With r²SCAN+rVV10, we obtain for the band of the rock of CH3 bonded to Si (mixed with the antisymmetric Si-C stretch of CH3 bonded to Si; the 2nd highest in wavenumber of 3 such; 2 modes per cell) at the reacting site before the step O-SiMe3* + BCl3 → O-BCl2* + SiMe3Cl (earlier: SiMe3(NMe2) binds at O-H and loses NMe2 as HNMe2) on (101)-oriented alpha-cristobalite SiO2 with 4.9 Q3 Si-OH surface sites per nm² (1.6 nm² supercell) (remark: such values missed their lab check in r2SCAN+rVV10) a harmonic wavenumber of the lowest mode in the band of 758 1/cm and a harmonic frequency ω of the band's highest-frequency mode of 768 1/cm.
Calculations on the band of the antisymmetric deformation of CH3 bonded to N (mixed with the umbrella of CH3 bonded to N; the higher in wavenumber of 2 such; 2 modes per cell) at the reacting site after the step SiMe3* → SiMe2* + Me* (earlier: SiMe3(NMe2) dissociates at its bond to NMe2) on bare Ru(0001) (1.0 nm² cell) with r²SCAN+rVV10 (remark: such values missed their lab check in r2SCAN+rVV10; the product may have lower forms) yield a harmonic wavenumber of the lowest mode in the band of 1470 1/cm and a harmonic frequency ω of the band's highest-frequency mode of 1490 1/cm.